Computed values

tetragonal HfMoN in P4/nmm | Eliashberg theory (on r2SCAN's linear response, with PBEsol's spin-orbit correction) | product λ⟨ω²⟩ of EPC constant and mean square phonon frequency in r2SCAN, with any SOC correction 459 meV² | logarithmic average phonon frequency ω_log in r2SCAN, including any spin-orbit correction 25.9 meV